compound; space group; case; theory; remark; result
Pt2Si; P-62m; holes; HSE06 + spin-orbit coupling; -; "Seebeck coefficient S at T = 300 K and doping concentration 1e+18 cm⁻³ 8 μV/K; Seebeck coefficient S at T = 300 K and doping concentration 1e+19 cm⁻³ 8 μV/K; Seebeck coefficient S at T = 300 K and doping concentration 1e+20 cm⁻³ 8 μV/K; Seebeck coefficient S at T = 300 K and doping concentration 1e+21 cm⁻³ 7 μV/K"
HfSe3; P21/m; holes; HSE06 + spin-orbit coupling; -; "Seebeck coefficient S at T = 300 K and doping concentration 1e+18 cm⁻³ 480 μV/K; Seebeck coefficient S at T = 300 K and doping concentration 1e+19 cm⁻³ 287 μV/K; Seebeck coefficient S at T = 300 K and doping concentration 1e+20 cm⁻³ 121 μV/K; Seebeck coefficient S at T = 300 K and doping concentration 1e+21 cm⁻³ 37 μV/K"
cubic terbium antimonide; Fm-3m; conduction-band electrons; HSE06; -; "Seebeck coefficient S at T = 300 K and doping concentration 1e+18 cm⁻³ -4 μV/K; Seebeck coefficient S at T = 300 K and doping concentration 1e+19 cm⁻³ -4 μV/K; Seebeck coefficient S at T = 300 K and doping concentration 1e+20 cm⁻³ -5 μV/K; Seebeck coefficient S at T = 300 K and doping concentration 1e+21 cm⁻³ -8 μV/K"
BiAuSeS; R3m; holes; r²SCAN + spin-orbit coupling; The undoped crystal's own electrons and holes change the coefficient by 10 μV/K or more up to 10¹⁹ per cm³ at 600 K and up to 10²⁰ at 900 K, and the second set's often at heavier doping and lower temperature too. Those values, of which some even have their sign reversed, hang on the gap, and on giving electrons and holes the same relaxation time. r2SCAN usually makes a gap too narrow. HSE06 gives these bands a gap of 0.71 eV; "Seebeck coefficient S at T = 300 K and doping concentration 1e+18 cm⁻³ 658 μV/K; Seebeck coefficient S at T = 300 K and doping concentration 1e+19 cm⁻³ 461 μV/K; Seebeck coefficient S at T = 300 K and doping concentration 1e+20 cm⁻³ 270 μV/K; Seebeck coefficient S at T = 300 K and doping concentration 1e+21 cm⁻³ 107 μV/K"
triclinic tribarium tungstate; P-1; hole transport; r²SCAN + spin-orbit coupling; -; "Seebeck coefficient S at T = 300 K and doping concentration 1e+18 cm⁻³ 720 μV/K; Seebeck coefficient S at T = 300 K and doping concentration 1e+19 cm⁻³ 522 μV/K; Seebeck coefficient S at T = 300 K and doping concentration 1e+20 cm⁻³ 324 μV/K; Seebeck coefficient S at T = 300 K and doping concentration 1e+21 cm⁻³ 127 μV/K"
rock-salt ZnO; Fm-3m; electrons; HSE06 + spin-orbit coupling; -; "Seebeck coefficient S at T = 300 K and doping concentration 1e+18 cm⁻³ -305 μV/K; Seebeck coefficient S at T = 300 K and doping concentration 1e+19 cm⁻³ -129 μV/K; Seebeck coefficient S at T = 300 K and doping concentration 1e+20 cm⁻³ -33 μV/K"
orthorhombic NiSiTi; -; hole transport; r²SCAN + spin-orbit coupling; The undoped crystal's own electrons and holes change the coefficient by 10 μV/K or more up to 10²¹ per cm³ at 300 K, up to 10²¹ at 600 K and up to 10²¹ at 900 K, and the second set's often at heavier doping and lower temperature too. Those values, of which some even have their sign reversed, hang on the overlap, and on giving electrons and holes the same relaxation time. HSE06 gives these bands no gap; "Seebeck coefficient S at T = 300 K and doping concentration 1e+18 cm⁻³ -26 μV/K; Seebeck coefficient S at T = 300 K and doping concentration 1e+19 cm⁻³ -25 μV/K; Seebeck coefficient S at T = 300 K and doping concentration 1e+20 cm⁻³ -20 μV/K; Seebeck coefficient S at T = 300 K and doping concentration 1e+21 cm⁻³ 54 μV/K"
carobbiite (potassium fluoride); -; hole transport; HSE06 + spin-orbit coupling; The holes are so heavy that they may hop rather than move in bands, which the calculation assumes; "Seebeck coefficient S at T = 300 K and doping concentration 1e+18 cm⁻³ 889 μV/K; Seebeck coefficient S at T = 300 K and doping concentration 1e+19 cm⁻³ 691 μV/K; Seebeck coefficient S at T = 300 K and doping concentration 1e+20 cm⁻³ 493 μV/K; Seebeck coefficient S at T = 300 K and doping concentration 1e+21 cm⁻³ 303 μV/K"
chalcopyrite ZnGeP2; I-42d; holes; r²SCAN + spin-orbit coupling; -; "Seebeck coefficient S at T = 300 K and doping concentration 1e+18 cm⁻³ 469 μV/K; Seebeck coefficient S at T = 300 K and doping concentration 1e+19 cm⁻³ 286 μV/K; Seebeck coefficient S at T = 300 K and doping concentration 1e+20 cm⁻³ 142 μV/K; Seebeck coefficient S at T = 300 K and doping concentration 1e+21 cm⁻³ 42 μV/K"
monoclinic F8SbY; P21/m; conduction-band electrons; HSE06 + spin-orbit coupling; -; "Seebeck coefficient S at T = 300 K and doping concentration 1e+18 cm⁻³ -477 μV/K; Seebeck coefficient S at T = 300 K and doping concentration 1e+19 cm⁻³ -282 μV/K; Seebeck coefficient S at T = 300 K and doping concentration 1e+20 cm⁻³ -112 μV/K; Seebeck coefficient S at T = 300 K and doping concentration 1e+21 cm⁻³ -29 μV/K"
orthorhombic BiMgSbSr2; Cmc21; conduction-band electrons; HSE06 + spin-orbit coupling; -; "Seebeck coefficient S at T = 300 K and doping concentration 1e+18 cm⁻³ -376 μV/K; Seebeck coefficient S at T = 300 K and doping concentration 1e+19 cm⁻³ -187 μV/K; Seebeck coefficient S at T = 300 K and doping concentration 1e+20 cm⁻³ -56 μV/K"
Th2N2Te; I4/mmm; holes; HSE06 + spin-orbit coupling; -; "Seebeck coefficient S at T = 300 K and doping concentration 1e+18 cm⁻³ 376 μV/K; Seebeck coefficient S at T = 300 K and doping concentration 1e+19 cm⁻³ 190 μV/K; Seebeck coefficient S at T = 300 K and doping concentration 1e+20 cm⁻³ 72 μV/K; Seebeck coefficient S at T = 300 K and doping concentration 1e+21 cm⁻³ 39 μV/K"
cubic Be4O7Te; F-43m; hole transport; r²SCAN + spin-orbit coupling; -; "Seebeck coefficient S at T = 300 K and doping concentration 1e+18 cm⁻³ 735 μV/K; Seebeck coefficient S at T = 300 K and doping concentration 1e+19 cm⁻³ 537 μV/K; Seebeck coefficient S at T = 300 K and doping concentration 1e+20 cm⁻³ 341 μV/K; Seebeck coefficient S at T = 300 K and doping concentration 1e+21 cm⁻³ 162 μV/K"
orthorhombic tungsten dioxydichloride; Pmc21; hole transport; r²SCAN + spin-orbit coupling; -; "Seebeck coefficient S at T = 300 K and doping concentration 1e+18 cm⁻³ 729 μV/K; Seebeck coefficient S at T = 300 K and doping concentration 1e+19 cm⁻³ 532 μV/K; Seebeck coefficient S at T = 300 K and doping concentration 1e+20 cm⁻³ 338 μV/K; Seebeck coefficient S at T = 300 K and doping concentration 1e+21 cm⁻³ 169 μV/K"
tetragonal Ba2BrInO3; P4/nmm; conduction-band electrons; r²SCAN + spin-orbit coupling; -; "Seebeck coefficient S at T = 300 K and doping concentration 1e+18 cm⁻³ -371 μV/K; Seebeck coefficient S at T = 300 K and doping concentration 1e+19 cm⁻³ -185 μV/K; Seebeck coefficient S at T = 300 K and doping concentration 1e+20 cm⁻³ -57 μV/K"
cubic sodium hexafluorophosphate; Fm-3m; hole transport; r²SCAN + spin-orbit coupling; The holes are so heavy that they may hop rather than move in bands, which the calculation assumes; "Seebeck coefficient S at T = 300 K and doping concentration 1e+18 cm⁻³ 860 μV/K; Seebeck coefficient S at T = 300 K and doping concentration 1e+19 cm⁻³ 662 μV/K; Seebeck coefficient S at T = 300 K and doping concentration 1e+20 cm⁻³ 463 μV/K; Seebeck coefficient S at T = 300 K and doping concentration 1e+21 cm⁻³ 264 μV/K"